With LDA, we obtain for tetragonal Ni5GeAs (P4/mmm) (remark: doubtful: it includes the strain energy of another functional's geometry) a formation enthalpy of -0.26 eV/atom. Calculations on CIN (R3m) (at 4 GPa) with HSE06+D3 yield a lattice parameter a of 6.131 Å, a cell length c of 5.729 Å, a density ρ of 4.085 g cm⁻³, an average nearest-neighbor distance ⟨dNN⟩ of 1.435 Å, a shortest I–X distance (X in the first shell) of 1.994 Å and a maximum first-shell bond length around iodine of 1.994 Å. Experimentally, CIN (hexagonal, R3m) at ambient pressure has a = 6.87, c = 6.02 Å.